r2SCAN gives WTiSi2 [P4mm] (on the lattice of WMoSi2) a basal-plane resistivity due to electron-phonon scattering at 300 K of 12.11 μΩ·cm, a phonon resistivity ρ_ph parallel to c at T = 300 K of 43.06 μΩ·cm, a λ_ep of 0.386 and an electron mean free path at 300 K of 7.096 nm.
PBEsol gives the scandium oxide ScO [P63/mmc] a basal-plane resistivity due to electron-phonon scattering at 300 K of 42.12 μΩ·cm, a phonon resistivity ρ_ph parallel to c at T = 300 K of 9.999 μΩ·cm, a λ_ep of 0.346 and an electron mean free path at 300 K of 6.888 nm.
r2SCAN gives Zr3Cu4Ga2 intermetallic [P-62m] a basal-plane resistivity due to electron-phonon scattering at 300 K of 73.59 μΩ·cm, a phonon resistivity ρ_ph parallel to c at T = 300 K of 29.07 μΩ·cm, a λ_ep of 0.332 and an electron mean free path at 300 K of 5.471 nm.
r2SCAN gives Mo5IrAl2 intermetallic [P-4m2] a basal-plane resistivity due to electron-phonon scattering at 300 K of 28.31 μΩ·cm, a phonon resistivity ρ_ph parallel to c at T = 300 K of 25.92 μΩ·cm, a λ_ep of 0.547 and an electron mean free path at 300 K of 4.335 nm.